{"formula": "hexagonal TiBi intermetallic", "sg": "P63/mmc, No. 194", "xc": "r²SCAN+SOC", "m_L(Ti) with spins along the a direction [μ_B]": -0.070, "Ti orbital moment for magnetization along [120] [μ_B]": -0.040}
{"formula": "CoPt9Ga2", "sg": "P4/mmm", "xc": "r²SCAN+SOC", "m_L(Co) with spins along the c direction [μ_B]": 0.050, "m_L(Co) with spins along the a direction [μ_B]": 0.047}
{"formula": "rhombohedral MnRh4Sn2 intermetallic", "sg": "R-3m, No. 166", "xc": "r²SCAN+SOC", "m_L(Mn) with spins along the c direction [μ_B]": 0.022, "m_L(Mn) with spins along the a direction [μ_B]": 0.023}
{"formula": "rhombohedral chromium selenide (Cr3Se8)", "sg": "R-3, No. 148", "xc": "r²SCAN+SOC", "m_L(Cr) with spins along the c direction [μ_B]": -0.008, "m_L(Cr) with spins along the a direction [μ_B]": -0.003}
{"formula": "tetragonal thorium iron silicide (ThFe2Si2)", "sg": "I4/mmm, No. 139", "xc": "r²SCAN+SOC", "m_L(Fe) with spins along the c direction [μ_B]": 0.076}
{"formula": "tetragonal FeRuRh2 intermetallic", "sg": "P4/mmm, No. 123", "xc": "r²SCAN+SOC", "m_L(Fe) with spins along the a direction [μ_B]": 0.066}
{"formula": "ScHf5Fe4", "sg": "P4/mmm", "xc": "r²SCAN+SOC", "m_L(Sc) with spins along the c direction [μ_B]": 0.011, "m_L(Sc) with spins along the a direction [μ_B]": -0.051}
{"formula": "trigonal magnesium ruthenium oxide (MgRu2O6)", "sg": "P-31m, No. 162", "xc": "r²SCAN+SOC", "m_L(Ru) with spins along the c direction [μ_B]": -0.014, "Ru orbital moment for magnetization along [1 −1 0] [μ_B]": -0.008}
{"formula": "monoclinic Fe2Ni5Pt2 intermetallic", "sg": "C2/m, No. 12", "xc": "r²SCAN+SOC", "Fe orbital magnetic moment (spin quantization axis along [−0.06 0 1]) [μ_B]": 0.052, "Pt orbital magnetic moment (spin quantization axis along [−0.06 0 1]) [μ_B]": 0.065, "Fe orbital magnetic moment (spin quantization axis along [1 0 0.95]) [μ_B]": 0.056, "Pt orbital magnetic moment (spin quantization axis along [1 0 0.95]) [μ_B]": 0.066}
{"formula": "Sr2MnSn2O8", "sg": "C2/m", "xc": "r²SCAN+SOC", "Mn orbital magnetic moment (spin quantization axis along [0.89 0.03 1]) [μ_B]": -0.014}
{"formula": "Ti2FeCo3", "sg": "R-3m", "xc": "r²SCAN+SOC", "m_L(Ti) with spins along the c direction [μ_B]": -0.037, "m_L(Fe) with spins along the c direction [μ_B]": 0.050, "m_L(Ti) with spins along the a direction [μ_B]": -0.039}
{"formula": "Co4Ni7Pt", "sg": "P-1", "xc": "r²SCAN+SOC", "Pt orbital magnetic moment (spin quantization axis along [−0.25 1 0.29]) [μ_B]": 0.104, "Pt orbital magnetic moment (spin quantization axis along [1 0.61 −0.87]) [μ_B]": 0.102}
{"formula": "tetragonal chromium manganese indium nitride (CrMn2InN)", "sg": "P4/mmm, No. 123", "xc": "r²SCAN+SOC", "m_L(Cr) with spins along the c direction [μ_B]": -0.014, "m_L(Mn) with spins along the c direction [μ_B]": 0.009, "m_L(Cr) with spins along the a direction [μ_B]": -0.019, "m_L(Mn) with spins along the a direction [μ_B]": 0.012}
{"formula": "trigonal lithium manganese iron fluoride (LiMnFeF6)", "sg": "P321, No. 150", "xc": "r²SCAN+SOC", "m_L(Fe) with spins along the c direction [μ_B]": 0.017, "m_L(Fe) with spins along the a direction [μ_B]": 0.016}
{"formula": "orthorhombic CoIr intermetallic", "sg": "Pmma, No. 51", "xc": "r²SCAN+SOC", "m_L(Co) with spins along the c direction [μ_B]": 0.076, "m_L(Ir) with spins along the c direction [μ_B]": 0.051, "m_L(Co) with spins along the a direction [μ_B]": 0.076, "m_L(Ir) with spins along the a direction [μ_B]": 0.039}
{"formula": "ScFe2Pd9", "sg": "P4/mmm", "xc": "r²SCAN+SOC", "m_L(Fe) with spins along the c direction [μ_B]": 0.063, "m_L(Fe) with spins along the a direction [μ_B]": 0.061}
{"formula": "FeAuO4", "sg": "I41md", "xc": "r²SCAN+SOC", "m_L(Fe) with spins along the c direction [μ_B]": 0.019, "Fe orbital moment for magnetization along [1 −1 0] [μ_B]": 0.019}
{"formula": "Na6MnBr6Cl2", "sg": "Fm-3m", "xc": "r²SCAN+SOC", "m_L(Mn) with spins along the c direction [μ_B]": 0.012, "m_L(Mn) with spins along the a direction [μ_B]": 0.012}
{"formula": "cubic silver aluminum chromium sulfide (AgAlCr4S8)", "sg": "F-43m, No. 216", "xc": "r²SCAN+SOC", "m_L(Cr) with spins along the c direction [μ_B]": -0.017, "m_L(Cr) with spins along the a direction [μ_B]": -0.016}
{"formula": "AgMnRhCl6", "sg": "P-31c", "xc": "r²SCAN+SOC", "m_L(Mn) with spins along the c direction [μ_B]": 0.005, "Mn orbital moment for magnetization along [1 −1 0] [μ_B]": 0.004}
{"formula": "LaFePoO6", "sg": "P-31c", "xc": "r²SCAN+SOC", "Fe orbital magnetic moment (spin quantization axis along [0.08 0 1]) [μ_B]": 0.015, "Fe orbital magnetic moment (spin quantization axis along [1 0 −0.02]) [μ_B]": 0.014}
{"formula": "tetragonal Fe3Rh2 intermetallic", "sg": "I4/mmm, No. 139", "xc": "r²SCAN+SOC", "m_L(Rh) with spins along the c direction [μ_B]": 0.065, "m_L(Rh) with spins along the a direction [μ_B]": 0.070}
{"formula": "monoclinic manganese niobium oxide (MnNbO4)", "sg": "C2/m, No. 12", "xc": "r²SCAN+SOC", "m_orb(Mn) for M ∥ b [μ_B]": -0.008}
{"formula": "orthorhombic lanthanum iron carbide (LaFeC)", "sg": "Fmmm, No. 69", "xc": "r²SCAN+SOC", "m_L(Fe) with spins along the c direction [μ_B]": 0.014}
{"formula": "MnPdRhS4", "sg": "Imma", "xc": "r²SCAN+SOC", "m_L(Pd) with spins along the a direction [μ_B]": 0.028, "m_orb(Pd) for M ∥ b [μ_B]": 0.042, "m_orb(Rh) for M ∥ b [μ_B]": 0.005}
{"formula": "rhombohedral LaScNi17 intermetallic", "sg": "R3m, No. 160", "xc": "r²SCAN+SOC", "m_L(La) with spins along the c direction [μ_B]": -0.010, "m_L(Sc) with spins along the c direction [μ_B]": -0.008, "m_L(La) with spins along the a direction [μ_B]": -0.009, "m_L(Sc) with spins along the a direction [μ_B]": -0.006}
{"formula": "orthorhombic MnAl2 intermetallic", "sg": "Pnma, No. 62", "xc": "r²SCAN+SOC", "m_L(Mn) with spins along the a direction [μ_B]": 0.021, "m_orb(Mn) for M ∥ b [μ_B]": 0.020}
{"formula": "tetragonal FePd4Zn3 intermetallic", "sg": "P4/mmm, No. 123", "xc": "r²SCAN+SOC", "m_L(Fe) with spins along the c direction [μ_B]": 0.079, "m_L(Fe) with spins along the a direction [μ_B]": 0.050}
{"formula": "triclinic calcium iron fluoride (CaFeF6)", "sg": "P-1, No. 2", "xc": "r²SCAN+SOC", "Fe orbital magnetic moment (spin quantization axis along [0.32 1 −0.67]) [μ_B]": -0.006, "Fe orbital magnetic moment (spin quantization axis along [1 −0.63 −0.60]) [μ_B]": 0.002}
{"formula": "orthorhombic Ni5RhGa2 intermetallic", "sg": "Pbam, No. 55", "xc": "r²SCAN+SOC", "m_L(Rh) with spins along the c direction [μ_B]": 0.011, "m_orb(Rh) for M ∥ b [μ_B]": 0.018}
{"formula": "trigonal thallium manganese actinium bromide (TlMnAcBr6)", "sg": "P-31c, No. 163", "xc": "r²SCAN+SOC", "m_L(Mn) with spins along the c direction [μ_B]": 0.012, "Mn orbital moment for magnetization along [1 −1 0] [μ_B]": 0.012}
{"formula": "orthorhombic C10H8Cl2MnN2", "sg": "Pban, No. 50", "xc": "r²SCAN+SOC", "m_L(Mn) with spins along the a direction [μ_B]": 0.004, "m_orb(Mn) for M ∥ b [μ_B]": 0.003}